{"compound": "MnTe", "space_group": "P63/mmc", "method": "DFT-PBE", "net magnetic moment μ [Bohr magnetons per atom]": 1.0}
{"compound": "Pt6InBi", "space_group": "P4/mmm", "system": "under uniaxial strain of +0.75% in the [001] direction", "method": "SevenNet-0 (machine-learned potential)", "atomic volume [A^3/atom]": 17}
{"compound": "ZnAl2O4 spinel", "space_group": "Fd-3m", "system": "ε_biax = +2.4% in the (001) plane, all other strains zero", "method": "DFT (LDA)", "CBM effective mass [m_0]": 0.33}
{"compound": "HfZr3O8", "space_group": "I-42m", "system": "-1.5% (110) biaxial strain", "method": "DFT (r2SCAN)", "CBM effective mass [m_0]": 0.82}